Relaxed structures from a DFT study of the reaction Si-Si + H2 → Si-H + H-Si of one molecule with one Si-Si bond in amorphous SiOₓ with x = 1.5 (modelled as Si44O66)

They can include metastable forms, forms that only their symmetry keeps from distorting, and reference structures, such as a clean host or a free molecule. Many lattices were held, and may come from another functional. Learned potentials proposed many of the starting structures, and made any amorphous part.

A cell of the film with the gas or its products, at a minimum along the reaction's path (2 H, 66 O and 44 Si atoms), relaxed in r2SCAN+rVV10:
112
Lattice="11.9118 0.0779 0.0449 0.0777 11.8658 0.1888 0.0449 0.1892 12.0088" pbc="T T T"
O 3.483 1.589 0.077
Si 9.81 3.3 0.221
O 6.13 8.925 0.282
O 10.316 9.348 0.26
O 6.077 1.272 0.483
O 3.466 5.779 0.527
O 1.644 7.665 0.508
O 8.728 4.474 0.603
O 4.933 3.621 0.797
Si 8.518 5.99 1.143
Si 7.176 9.929 1.109
O 9.908 6.871 1.162
Si 10.566 8.341 1.54
Si 6.3 0.117 1.623
Si 4.021 4.699 1.567
Si 1.891 10.729 1.591
O 0.395 3.063 1.737
Si 1.019 8.525 1.756
O 3.493 10.567 1.937
Si 10.771 2.75 2.207
O 2.764 4.07 2.329
O 7.504 0.63 2.631
O 7.88 6.032 2.639
O 4.919 5.401 2.691
O 1.323 11.796 2.694
O 9.746 8.964 2.817
Si 1.546 3.21 2.877
O 10.781 1.306 2.98
Si 4.466 11.372 2.988
O 1.692 8.084 3.188
Si 8.126 9.162 3.159
O 10.296 3.883 3.297
O 3.574 0.77 3.446
Si 1.961 1.069 3.45
Si 7.534 7.05 3.876
O 0.858 3.949 4.18
Si 4.783 5.896 4.22
O 4.845 10.325 4.182
O 7.958 10.331 4.303
Si 8.125 11.957 4.278
O 5.987 6.964 4.358
Si 10.251 0.761 4.451
O 3.332 6.538 4.529
Si 11.199 4.244 4.627
Si 2.481 7.924 4.613
H 2.165 11.004 4.729
H 1.29 1.113 4.783
O 10.974 5.804 4.943
O 7.131 0.822 5.239
O 8.436 6.611 5.157
O 4.997 4.692 5.251
O 11.287 11.462 5.296
Si 4.037 9.562 5.4
O 10.534 8.195 5.723
O 8.521 3.035 5.838
Si 9.912 6.694 5.769
O 1.324 7.87 5.773
O 3.901 2.42 5.936
Si 10.126 2.614 5.883
Si 7.128 2.223 6.101
Si 5.166 3.425 6.217
Si 2.508 11.145 6.191
O 5.238 8.991 6.359
Si 11.908 8.591 6.532
Si 0.206 10.809 6.558
Si 3.122 1.337 6.866
O 9.878 6.192 7.314
O 10.545 2.187 7.404
O 1.889 2.161 7.578
O 7.021 1.858 7.678
O 5.17 3.899 7.785
Si 5.554 8.97 7.938
O 4.185 0.883 8.031
O 11.733 7.931 8.022
O 11.56 11.593 7.975
O 8.91 0.205 8.142
Si 10.418 0.832 8.292
O 7.131 9.206 8.291
O 5.072 7.548 8.528
Si 10.481 7.039 8.569
O 4.65 10.127 8.638
Si 7.569 0.875 8.809
Si 1.822 2.823 9.062
O 9.296 7.944 9.162
Si 4.829 11.616 9.228
O 0.569 3.815 9.253
O 3.103 3.758 9.35
Si 4.701 3.947 9.325
O 6.418 11.801 9.465
Si 8.05 8.866 9.617
O 11.016 6.058 9.704
O 10.644 1.286 9.832
O 5.073 5.376 9.964
Si 4.832 6.976 10.037
O 1.809 1.579 10.099
O 8.057 1.688 10.118
O 5.306 2.813 10.345
O 8.73 10.213 10.279
Si 0.07 4.903 10.352
O 3.279 7.333 10.422
O 3.961 11.723 10.58
Si 9.455 1.564 10.939
Si 2.726 0.737 11.118
O 1.304 5.66 11.073
Si 6.631 7.904 11.262
O 11.097 4.206 11.476
Si 2.397 6.707 11.634
Si 9.116 10.51 11.845
Si 4.999 2.471 11.913
O 7.493 6.826 12.126
O 1.831 11.622 12.133
O 9.532 12.078 12.051

A cell of the film after the reaction (2 H, 66 O and 44 Si atoms), relaxed in r2SCAN+rVV10:
112
Lattice="11.9118 0.0779 0.0449 0.0777 11.8658 0.1888 0.0449 0.1892 12.0088" pbc="T T T"
O 3.486 1.684 0.133
Si 9.886 3.308 0.211
O 10.343 9.348 0.247
O 1.737 11.549 0.218
O 6.17 8.895 0.263
O 6.083 1.265 0.429
O 3.153 5.418 0.51
O 8.77 4.453 0.576
O 1.689 7.595 0.567
O 5.03 3.644 0.839
Si 8.543 5.983 1.069
O 9.936 6.855 1.149
Si 7.212 9.923 1.062
Si 10.575 8.332 1.526
Si 6.317 0.105 1.559
Si 3.979 4.601 1.606
Si 1.902 10.677 1.587
O 0.525 3.039 1.778
Si 1.029 8.485 1.762
O 3.525 10.534 1.826
Si 10.868 2.776 2.185
O 7.808 6.043 2.518
O 7.482 0.638 2.601
O 2.963 3.794 2.555
O 4.784 5.564 2.607
O 9.736 8.94 2.798
O 1.358 11.58 2.842
O 10.819 1.326 2.948
Si 4.497 11.304 2.901
Si 1.61 3.067 2.992
Si 8.115 9.153 3.125
O 1.675 8.075 3.217
O 10.385 3.917 3.262
O 3.612 0.653 3.44
Si 1.999 0.902 3.531
Si 7.517 7.016 3.804
O 4.83 10.231 4.085
Si 4.741 5.878 4.197
Si 8.108 11.958 4.242
O 0.902 3.825 4.271
O 7.951 10.329 4.264
Si 10.227 0.782 4.394
O 6.011 6.861 4.393
Si 11.24 4.225 4.636
O 3.333 6.556 4.605
Si 2.463 7.929 4.644
H 1.521 0.763 4.919
O 11.085 5.797 4.936
O 8.515 6.545 4.994
O 4.9 4.567 5.115
O 7.125 0.802 5.226
O 11.263 11.472 5.208
Si 3.949 9.642 5.338
Si 9.949 6.675 5.68
O 10.536 8.188 5.665
O 8.475 3.035 5.803
O 1.318 7.878 5.809
O 3.876 2.287 5.948
Si 10.081 2.627 5.853
Si 7.092 2.207 6.084
Si 5.098 3.363 6.166
O 5.1 9.147 6.402
Si 11.879 8.594 6.526
Si 0.169 10.825 6.468
Si 2.478 11.066 6.568
Si 3.13 1.298 7.013
O 9.823 6.174 7.217
O 10.5 2.207 7.374
O 1.909 2.198 7.641
O 6.99 1.863 7.669
O 5.074 3.885 7.726
H 2.517 10.278 7.85
O 11.506 11.605 7.886
O 11.674 7.892 7.996
Si 5.51 9.064 7.957
O 8.883 0.235 8.158
O 4.237 0.982 8.183
O 7.107 9.275 8.232
Si 10.401 0.845 8.256
Si 10.393 7.009 8.49
O 5.025 7.63 8.526
Si 7.572 0.944 8.838
O 4.711 10.204 8.784
O 9.224 7.947 9.045
Si 1.812 2.88 9.107
O 0.53 3.845 9.214
Si 4.681 3.97 9.293
O 3.077 3.84 9.401
Si 4.858 11.693 9.369
Si 8.036 8.91 9.546
O 10.82 5.98 9.631
O 6.449 11.893 9.607
O 10.684 1.285 9.792
O 5.134 5.398 9.876
Si 4.878 6.989 10.021
O 8.121 1.806 10.094
O 1.802 1.659 10.171
O 8.785 10.207 10.23
O 5.289 2.856 10.34
Si 11.911 5.028 10.319
O 3.371 7.3 10.553
O 3.948 11.78 10.697
Si 9.513 1.587 10.911
O 1.188 5.855 10.857
Si 2.708 0.82 11.202
Si 6.679 7.916 11.2
O 11.176 4.248 11.503
Si 2.353 6.642 11.626
Si 9.149 10.507 11.799
Si 5.022 2.514 11.916
O 7.595 6.823 11.985
O 9.544 12.082 11.997

A cell of the film after the gas was taken out (66 O and 44 Si atoms), relaxed in r2SCAN+rVV10:
110
Lattice="11.9118 0.0779 0.0449 0.0777 11.8658 0.1888 0.0449 0.1892 12.0088" pbc="T T T"
O 3.499 1.665 0.119
Si 9.985 3.247 0.221
O 6.246 8.838 0.248
O 1.763 11.528 0.201
O 6.114 1.231 0.384
O 8.871 4.385 0.621
O 2.965 5.152 0.615
O 1.751 7.473 0.715
O 5.034 3.59 0.874
Si 7.307 9.885 0.998
Si 8.616 5.922 1.081
O 9.99 6.821 1.159
Si 10.625 8.307 1.504
Si 1.948 10.634 1.559
Si 3.926 4.445 1.693
O 3.574 10.423 1.747
Si 6.473 11.916 1.667
Si 1.051 8.46 1.8
O 0.694 2.743 1.922
Si 10.991 2.625 2.171
O 7.88 5.99 2.53
O 7.493 0.61 2.577
O 4.707 5.519 2.605
O 3.058 3.565 2.73
O 9.792 8.957 2.761
Si 4.582 11.216 2.771
O 1.446 11.512 2.846
O 10.755 1.184 2.904
Si 8.167 9.146 3.08
O 3.758 0.67 3.172
Si 1.699 2.85 3.213
O 10.509 3.819 3.193
O 1.611 8.118 3.307
Si 2.192 0.636 3.7
Si 7.577 7.017 3.771
O 4.867 10.207 4.033
Si 4.768 5.919 4.173
O 7.948 10.3 4.234
Si 8.081 11.932 4.232
O 6.044 6.906 4.29
Si 10.199 0.731 4.387
O 0.942 3.736 4.371
Si 11.269 4.188 4.601
O 3.378 6.616 4.609
Si 2.472 7.962 4.683
O 11.101 5.779 4.808
O 8.555 6.601 5.003
O 7.078 0.781 5.201
O 5.001 4.667 5.152
O 11.215 11.426 5.238
Si 3.947 9.694 5.295
Si 10.027 6.666 5.631
O 8.465 3.014 5.724
O 10.637 8.173 5.66
Si 10.07 2.616 5.8
O 3.852 2.446 5.916
O 1.395 7.864 5.91
Si 2.431 11.439 5.962
Si 7.087 2.195 6.051
Si 5.139 3.427 6.163
O 5.021 9.134 6.403
Si 0.213 10.845 6.469
Si 11.94 8.596 6.572
Si 3.102 1.405 6.926
O 9.969 6.106 7.155
O 10.481 2.198 7.323
O 7.046 1.869 7.643
O 1.878 2.228 7.631
O 5.138 3.894 7.737
O 11.573 11.629 7.89
O 11.672 7.922 8.045
Si 5.398 9.069 7.973
O 8.91 0.203 8.137
O 4.202 1.01 8.072
Si 10.418 0.847 8.223
O 6.992 9.268 8.278
Si 10.401 6.98 8.458
O 4.901 7.665 8.606
O 4.553 10.254 8.682
Si 7.583 0.909 8.802
O 9.14 7.876 8.873
Si 1.812 2.911 9.1
O 0.549 3.902 9.187
Si 4.711 3.961 9.293
Si 4.808 11.728 9.273
O 3.104 3.843 9.374
Si 8.021 8.851 9.5
O 6.411 11.87 9.493
O 10.703 1.317 9.746
O 10.785 5.987 9.653
O 5.185 5.381 9.875
O 8.121 1.725 10.095
Si 4.905 6.957 10.082
O 1.779 1.702 10.18
O 8.836 10.124 10.159
O 5.302 2.842 10.34
Si 11.916 5.054 10.316
O 3.928 11.834 10.616
O 1.173 5.913 10.844
O 3.456 7.186 10.768
Si 9.539 1.549 10.885
Si 2.699 0.836 11.183
Si 6.75 7.842 11.201
O 11.257 4.222 11.513
Si 2.355 6.521 11.744
Si 9.226 10.436 11.722
Si 5.037 2.484 11.916
O 9.623 12.011 11.922
O 7.665 6.745 11.984
O 10.457 9.466 12.192

A cell of the film after the reaction (2 H, 66 O and 44 Si atoms), relaxed in r2SCAN+rVV10:
112
Lattice="11.9118 0.0779 0.0449 0.0777 11.8658 0.1888 0.0449 0.1892 12.0088" pbc="T T T"
O 3.402 1.576 0.107
O 7.524 6.578 0.165
Si 9.908 3.242 0.32
O 6.004 1.129 0.365
O 8.859 4.441 0.681
O 4.944 3.491 0.815
O 2.976 5.197 0.76
O 1.72 7.473 0.764
Si 7.263 9.898 0.95
O 9.991 6.891 1.105
Si 8.638 5.968 1.168
Si 10.596 8.378 1.485
Si 1.914 10.61 1.568
Si 3.96 4.377 1.734
Si 6.396 11.878 1.697
Si 1.004 8.458 1.847
O 3.537 10.412 1.782
O 0.678 2.772 1.968
Si 10.976 2.668 2.228
O 7.432 0.66 2.542
O 4.989 5.272 2.603
O 8.084 6.019 2.694
O 9.75 9.011 2.745
O 3.052 3.569 2.804
O 1.391 11.561 2.794
Si 4.521 11.167 2.857
O 10.738 1.279 3.041
Si 8.118 9.204 3.044
O 10.5 3.924 3.176
O 3.703 0.623 3.261
Si 1.673 2.865 3.27
O 1.465 8.109 3.393
Si 2.112 0.625 3.719
Si 7.678 7.097 3.853
Si 7.923 0.145 4.026
Si 4.896 5.844 4.112
O 3.527 6.674 4.147
O 4.723 10.127 4.109
O 7.892 10.375 4.186
O 0.885 3.743 4.423
O 6.19 6.764 4.393
Si 10.071 0.87 4.484
Si 11.224 4.275 4.599
Si 2.471 7.776 4.638
O 11.097 5.87 4.785
O 8.715 7.009 5.106
O 6.961 0.841 5.166
O 4.817 4.714 5.25
Si 3.806 9.598 5.373
O 11.057 11.564 5.352
O 8.266 3.166 5.579
Si 10.166 6.787 5.736
Si 9.875 2.836 5.814
O 3.775 2.372 5.86
O 1.614 7.13 5.882
Si 6.965 2.263 6.007
O 11.063 8.128 6.001
Si 2.265 11.386 5.984
Si 4.994 3.415 6.175
O 4.923 9.042 6.449
Si 11.918 11.26 6.706
Si 0.549 7.917 6.836
Si 3.037 1.359 6.91
O 9.961 6.04 7.178
H 1.308 9.101 7.22
H 11.308 10.072 7.31
O 10.112 2.656 7.423
O 7.03 1.931 7.598
O 1.923 2.297 7.648
O 11.594 0.527 7.664
O 4.957 3.825 7.761
O 4.174 0.903 7.997
Si 5.391 8.955 7.997
O 8.958 0.376 8.204
Si 10.325 1.295 8.277
O 11.956 7.31 8.269
O 7.009 9.075 8.259
Si 10.436 6.757 8.562
O 4.857 7.571 8.644
O 4.611 10.164 8.732
Si 7.543 0.992 8.787
O 9.328 7.876 8.901
Si 1.784 2.883 9.146
Si 4.811 11.674 9.237
O 0.514 3.862 9.253
Si 4.635 3.908 9.338
O 6.415 11.87 9.413
O 3.035 3.834 9.534
Si 8.074 8.735 9.484
O 10.586 1.682 9.819
O 10.601 5.758 9.806
O 5.183 5.304 9.918
O 1.726 1.6 10.138
O 7.976 1.82 10.116
Si 4.873 6.879 10.128
O 8.776 10.084 10.121
O 5.228 2.733 10.313
Si 11.863 4.951 10.433
O 3.921 11.796 10.575
O 3.409 7.089 10.799
Si 9.38 1.659 10.932
O 1.095 5.849 10.972
Si 2.649 0.738 11.142
Si 6.738 7.791 11.219
O 11.272 4.082 11.635
Si 9.174 10.465 11.666
Si 2.311 6.483 11.824
O 9.553 12.046 11.814
Si 4.94 2.379 11.884
O 6.261 9.066 12.159
O 10.427 9.544 12.179
O 1.78 11.589 12.155

A cell of the film after the reaction (2 H, 66 O and 44 Si atoms), relaxed in r2SCAN+rVV10:
112
Lattice="12.1691 0.0529 -0.1121 0.053 12.0625 -0.1557 -0.1116 -0.1557 11.8774" pbc="T T T"
Si 7.754 4.535 -0.085
O 0.772 0.614 0.123
O 2.19 5.979 0.106
O 2.765 10.972 0.42
O 3.253 1.433 0.497
Si 1.873 7.458 0.705
O 8.822 11.118 0.708
O 5.576 7.211 0.838
O 0.279 7.72 0.812
Si 2.146 0.378 0.983
Si 11.274 6.669 1.001
O 6.911 0.978 1.285
O 7.792 4.824 1.51
O 12.042 5.378 1.651
Si 7.914 11.905 1.783
O 10.176 7.264 2.033
O 2.533 7.597 2.183
Si 5.521 6.966 2.449
O 6.936 10.791 2.42
O 1.889 0.481 2.578
O 2.372 5.078 2.882
Si 7.402 5.629 2.885
O 8.888 0.56 2.953
Si 3.306 6.432 3.05
Si 0.737 5.117 3.118
O 5.718 8.466 3.113
O 8.331 8.699 3.219
Si 9.116 7.259 3.283
O 10.822 2.424 3.425
Si 6.938 9.503 3.394
Si 9.87 1.229 4.027
O 7.042 4.517 4.039
O 0.513 6.477 3.994
Si 12.035 3.325 4.077
Si 1.813 0.886 4.162
O 1.223 2.396 4.316
O 10.869 0.073 4.597
O 3.4 6.753 4.64
O 3.311 0.932 4.792
O 4.917 3.061 4.885
O 6.819 10.122 4.873
O 5.94 0.674 5.095
O 8.925 1.852 5.173
Si 6.114 4.087 5.297
O 0.804 8.754 5.344
Si 10.126 7.142 5.405
Si 0.285 7.206 5.42
Si 0.172 11.977 5.375
Si 4.632 1.573 5.468
O 11.538 3.805 5.545
Si 6.216 11.328 5.781
O 5.383 5.398 5.908
O 9.691 5.66 5.979
Si 4.263 6.575 6.007
H 4.794 11.032 6.113
O 5.112 7.953 6.219
O 9.446 8.315 6.325
O 7.055 3.329 6.374
Si 0.584 9.967 6.414
Si 8.389 2.427 6.58
Si 10.545 4.456 6.644
O 1.162 6.458 6.562
O 12.088 0.973 6.719
O 4.496 1.596 7.11
O 9.523 3.366 7.232
H 6.276 9.957 7.203
O 1.97 10.231 7.247
O 11.547 9.598 7.332
O 9.135 10.738 7.282
Si 2.474 6.536 7.54
Si 5.211 8.97 7.495
Si 9.942 9.338 7.497
Si 7.791 11.689 7.509
O 8.152 1.212 7.61
O 11.436 5.016 7.855
O 2.141 1.181 8.133
O 3.186 3.612 8.112
Si 3.027 9.468 8.23
Si 0.538 1.205 8.296
Si 3.491 2.036 8.308
O 2.447 7.943 8.385
O 0.005 2.61 8.868
Si 2.37 4.765 8.992
Si 0.111 4.206 9.133
O 7.808 7.838 9.341
O 0.114 0.086 9.364
Si 6.3 8.44 9.402
Si 9.388 8.23 9.503
O 3.042 10.139 9.715
O 4.009 1.808 9.83
O 10.175 6.839 9.764
Si 7.332 11.267 9.771
O 6.373 9.944 10.063
O 5.332 7.449 10.21
O 11.551 4.664 10.407
O 6.569 0.52 10.555
Si -0.04 11.614 10.712
O 9.573 9.166 10.834
O 0.626 10.13 10.781
Si 10.371 5.676 10.894
O 10.554 11.626 10.88
O 9.018 4.809 11.086
Si 3.272 5.112 11.112
O 6.443 5.206 11.095
Si 2.203 9.851 11.078
Si 9.208 10.746 11.068
Si 5.248 6.285 11.311
Si 4.146 2.129 11.439
O 7.4 2.807 11.548
O 2.429 8.335 11.543
O 3.699 3.662 11.738
Si 6.381 1.564 11.781
